Calculations on the reaction HCl(g) → HCl(surface, split or whole) on OH-bearing a-SiO2 + 2.8 HCl(ads)/nm² in a rearranged geometry (1.45 nm² surface cell) with HSE06//r2SCAN+rVV10 (remark: not checked against measurements; a rebuilt layer, which a real surface needn't reach; one patch of a glass that a learned potential made) yield an average reaction energy from zero to this coverage of -0.38 eV and a ΔEr averaged over the coverage interval starting at 1.4 nm⁻² and ending at this coverage of -0.27 eV.
With r2SCAN+rVV10 with HSE06 band edges, we obtain for an interstitial Ni atom in rhombohedral moly disulfide (remark: a lower state may be missing) a zero-phonon line for electron capture in charge state +1 of 1.25 eV, a reorganisation energy λ for electron capture by a centre of charge +1 of 0.03 eV and a full width at half maximum of the emission band at 300 K for electron capture at charge +1 of 0.09 eV.
With HSE06, we obtain for ScPd2Ga (Fm-3m) (r2SCAN structure) (remark: the lattice has imaginary phonons at 295 K in one or more functionals) a vF (Fermi-surface average) of 8.28 ×10⁵ m/s.
With rev-vdW-DF2, we obtain for an ordered monolayer of the alcohol C8H18O (R-OH → RO* + H*, R = octyl, H* on a surface anion) on bare monoclinic WO3(001) (3.69 molecules per nm², 2 per cell) (remark: not checked against measurements; protons moved, so the layer isn't quite the equation's product) an energy of reaction per attached molecule starting from the unfunctionalised substrate and the gas (negative if downhill) of -1.78 eV and an area-normalised energy of reaction between the uncoated substrate and the vapour (negative when exothermic) of -6.6 eV/nm².
With r2SCAN+rVV10, we obtain for the reaction PH3(g) + H* → PH2* + H2(g) (exchange with a surface group; the two bonds swap partners) at a surface Si atom on strained Si(001)-2x1:H (−1.5% in-plane, negative for compression) (2.29 nm² surface cell) a P–Si distance for the bond formed in the reaction, in the product of 2.27 Å.
Calculations on a substrate-free Hf0.5Zr0.5O2 film with a thickness of 4 cation layers, cut parallel to the (001) plane of the polar Pca21 crystal (pristine surfaces, after in-plane lattice relaxation, polar axis [001], Hf and Zr occupying alternate planes, areas and face polarity assigned from the unrelaxed cut) with r2SCAN+rVV10 (remark: this method missed its lab check; the film left that phase as it relaxed, and what it became depends on the search) yield an interlayer relaxation between cation layers 1 and 2 relative to the bulk (numbered from the positive polar surface) of -4.1 %, an interlayer relaxation between cation layers 2 and 3 relative to the bulk (numbered from the positive polar surface) of 13.7 % and an interlayer relaxation between cation layers 3 and 4 relative to the bulk (numbered from the positive polar surface) of -4.1 %.
Calculations on the gas-phase reaction Si(CH3)3(OC(CF3)(CHC(CF3)(O))) → Si(CH3)3(OH) + CF3CCC(CF3)O with CCSD(T)//PBE0-D3(BJ) (remark: the same calculation in ωB97M-V missed its lab check on main-group barriers) yield an Eyring activation enthalpy at 298 K (single step) of 309.5 kJ/mol.
With PBE0-D3(BJ), we obtain for the gas-phase reaction WF5(NEtMe) → WF5 + NEtMe (remark: not checked against measurements) a bond-breaking enthalpy at 298 K of 293.3 kJ/mol and a ΔS of reaction at T = 298 K and p = 1 bar of 204 J/(mol K).
Calculations on monoclinic (P21/c) Hf0.5Zr0.5O2 with Ge on 9.38% of the cation sites (stress-free, one quasi-random Zr15Hf14Ge3O64 cell) with HSE06 on r2SCAN+rVV10 geometries (remark: not checked against measurements) yield a calculated bandgap energy (counting any defect levels) of 5.39 eV.
Calculations on a Ga atom (bonded to 4 O; 2.80 Å from the defect) at an O vacancy holding one H (charge -1; as H on metal; the missing O was bonded to 1 In and 2 Ga; nearest metals Ga at 1.8 Å, Ga at 2.0 Å, Ga at 2.8 Å, In at 3.0 Å and Zn at 3.3 Å) in amorphous In-Ga-Zn oxide (In:Ga:Zn = 1:3:2) with HSE06 on r2SCAN geometries (remark: such values missed their lab check; a learned potential made the glass; metals trap two of the electrons, and in HSE06 such forms are almost never as stable as charge +1; includes a lasting rearrangement of the glass) yield a ⁷¹Ga quadrupole coupling C_Q (eQV_zz/h) of -16.3 MHz.
With ωB97X-D3(BJ), we obtain for the gas-phase oxidative addition RhCp + NH3 → RhH(NH2)Cp a nitrogen–hydrogen distance across the broken bond in the product of 2.31 Å, a Mayer bond order of the broken N-H bond in the product of 0.07, a length of the newly formed Rh–N bond in the product of 1.88 Å, a Mayer bond order between the newly bonded Rh and N atoms in the product of 1.03, a length of the newly formed Rh–H bond in the product of 1.56 Å and a Mayer bond order between the newly bonded Rh and H atoms in the product of 0.88.
With transition-state theory on r2SCAN+rVV10, we obtain for the reaction Hf(MeCp)2Me(OMe) → C14H19HfO* + H* (by C-H scission; Hf(MeCp)2Me(OMe) = methoxo(methyl)bis(methylcyclopentadienyl)hafnium) at a full inhibitor layer of butanethiol (bound by BuSH → C4H9* + S* + ½ H2; 2.7 per nm²) on clean (110) facet of W (cell footprint 1.48 nm², gas pressure set to 10 Pa) (remark: not checked against measurements; assumes that the H is carried off; with estimated vibrations) a log10 of the net rate per site in s⁻¹ at 150 °C, ignoring competing reactions of -8.2, a log10 of the net rate per site in s⁻¹ at 250 °C, ignoring competing reactions of -7.4 and a log10 of the net rate per site in s⁻¹ at 350 °C, ignoring competing reactions of -6.9.
With optB88-vdW//rev-vdW-DF2, we obtain for the reaction Rh(cod)Cp(g) + 26 H2O(g) → Rh(s) + 13 CO2(g) + 69/2 H2(g) (cod: 1,5-cyclooctadiene) (remark: this method missed its lab check, putting depositions too far uphill) a reaction energy (electronic) of 10.41 eV, a reaction free energy at 200 °C with each gas at 1 bar of -6.31 eV, a reaction free energy at 300 °C with each gas at 1 bar of -8.52 eV and a reaction free energy at 400 °C with each gas at 1 bar of -10.83 eV.
With optB88-vdW//r2SCAN+rVV10, we obtain for butanethiol adsorbed on clean C54-TiSi2(001) surface (1.57 nm² supercell) (remark: not checked against measurements; the slab has a lower form) a molecular adsorption energy (negative if bound) of -1.43 eV.
Calculations on an O atom (bonded to 4 Zn; 3.34 Å from the defect) (the lower in coupling of 2 such) at an O vacancy (charge 0; the missing O was bonded to 1 In and 3 Zn; nearest metals Zn at 1.7 Å, Zn at 1.8 Å, In at 2.0 Å, Zn at 2.4 Å and In at 3.3 Å) in amorphous indium-zinc oxide (1:3 In:Zn) with r2SCAN (remark: such values missed their lab check; a learned potential made the glass; the sign means little, as η is near 1) yield a nuclear quadrupole coupling constant C_Q of ¹⁷O of 1.15 MHz and an EFG asymmetry parameter η of 0.92.
Calculations on the reaction MoCl4(g) + 4 SiH4(g) → MoSi2(s) + 2 SiCl2(g) + 8 H2(g) with optB88-vdW//rev-vdW-DF2 (remark: this method missed its lab check, putting depositions too far uphill) yield a reaction energy (electronic) of -1.08 eV, a reaction free energy at 200 °C with each gas at 1 bar of -4.00 eV, a reaction free energy at 300 °C with each gas at 1 bar of -4.54 eV and a reaction free energy at 400 °C with each gas at 1 bar of -5.10 eV.